Simulation summary

Formula & Space group & System & Method & Remark & Result \\
\hline
gas-phase dissociative electron attachment e⁻ + GeH3(tBu) → GeH2(tBu)⁻ + H & - & - & PBE0-D3(BJ)//ωB97X-D3(BJ) & not checked against measurements & reaction threshold energy from thermochemistry at 0 K 1.96 eV \\
dissociative attachment of a free electron to AsO$_2$Br (gas phase, products AsO$_2$⁻ and Br) & - & - & r²SCAN-D4//ωB97X-D3(BJ) & not checked against measurements & reaction threshold energy from thermochemistry at 0 K -1.18 eV \\
non-crystalline In–Ga–Zn oxide with [In]:[Ga]:[Zn] = 1:1:2 & - & O atom (bonded to 1 In, 1 Ga and 1 Zn; 3.19 Å from the defect) at an O vacancy (charge +2; the missing O was bonded to 1 In and 2 Ga; nearest metals In at 2.2 Å, Ga at 3.0 Å, Ga at 3.0 Å, Zn at 3.1 Å and Ga at 3.4 Å) & DFT-r2SCAN & such values missed their lab check; a learned potential made the glass & NQCC C_Q for ¹⁷O 5.88 MHz; quadrupolar asymmetry 0.02 \\
reaction Ni(iPr-amd)2* → Ni(iPr-amd)* + iPr-amd* on Ni-terminated δ-Ni2Si(100) (axes b < a < c) & - & iPr-amd: N,N'-diisopropylacetamidinate & harmonic transition-state theory on RPBE//rev-vdW-DF2 & DFT didn't follow the whole path; the reactant is unbound in this method, so this means little & log10 k$_{fwd}$ (s⁻¹) at 200 °C 9.9; log10 k$_{fwd}$ (s⁻¹) at 300 °C 10.5; log10 k$_{fwd}$ (s⁻¹) at 400 °C 11.0 \\
loss of OH from GeCl(OH) to give GeCl in the gas phase & - & - & ωB97M-V//ωB97X-D3(BJ) & not checked against measurements & bond dissociation energy (BDE) at 0 K 4.44 eV \\
the reaction CHCHCHCCH* → CHCCHCHC* + H* on Ru(10-11) & - & - & optB88-vdW//rev-vdW-DF2 & the same calculation in rev-vdW-DF2 missed its lab check & E$_a$ from the adsorbed reactant 0.38 eV \\
wurtzite AlN carrying Ca on the cation sublattice at 2.08% site occupancy and O on the anion sublattice at 2.08% site occupancy & - & stress-free, Al$_{47}$CaN$_{47}$O SQS supercell, one configuration, monodomain & DFT-PBEsol & not checked against measurements & piezoelectric tensor component e$_{33}$ 1.63 C m⁻²; piezoelectric tensor component e$_{31}$ -0.65 C m⁻²; piezoelectric tensor component e$_{15}$ -0.35 C m⁻²; effective thin-film piezoelectric coefficient e$_{31}$,f -1.17 C m⁻² \\
(100) facet of δ-ZnCl$_2$ & - & reaction Zn(PMe3)* + PMe3(g) → Zn(PMe3)2* at a top Zn atom (originally bonded to 4 Cl), lateral cell area of 1.82 nm² & RPBE//r²SCAN+rVV10 & not checked against measurements; a state may be metastable & energy change on ligand uptake 0.38 eV \\
otherwise clean silicon (001)-(2×1) surface & - & reaction SnH2* → SnH* + H* (decomposition of an adsorbed fragment; the group's H moves to a surface Si atom that is two bonds from its site) bridging the two atoms of one dimer (Si and Si), 2.36 nm² slab cell & RPBE//r²SCAN+rVV10 & not checked against measurements; the path was followed in a higher electronic state & E$_{rxn}$ -0.57 eV \\
solid Hf(C12H14NO)2(NMe2)2 (C12H14NO has SMILES CC([O-])=CC(C)=Nc1ccc(C)cc1) & - & P21/c phase, molecular solid, 4 formula units in each primitive cell & PBE0-D4//rev-vdW-DF2 & the same calculation in rev-vdW-DF2 missed its lab check on differences between like compounds & vibrationless sublimation energy Δ$_{sub}$E at 0 K 139.7 kJ mol⁻¹; ΔH$_{sub}$(298 K) estimated as ΔE$_{static}$ − 2RT 134.7 kJ mol⁻¹; D4 London dispersion contribution to the sublimation energy (no vibrations) 170.4 kJ mol⁻¹ \\
zinc-blende GaP & F-43m & Ru on Ga's site, net spin 0 μB at charge +1 and 1 μB at charge 0 & DFT-HSE06 & such energies were too low in their lab check & vertical transition energy for radiative electron capture, initial charge state +1 1.22 eV; vertical defect-to-conduction-band transition energy, initial charge 0 1.63 eV; vertical emission energy for radiative capture of a hole by the defect in charge state 0 0.63 eV; Franck-Condon photoionization energy for hole release from charge +1 1.04 eV \\
Hf2Co & Fd-3m & r2SCAN structure & r²SCAN + SOC + Boltzmann transport with a constant relaxation time & the same calculation in r2SCAN missed its lab check on Hall coefficients for a constant mean free path & ordinary Hall coefficient R$_0$ in the weak-field limit at 295 K (negative for electron-like carriers) 0.885 ×10⁻¹⁰ m³/C \\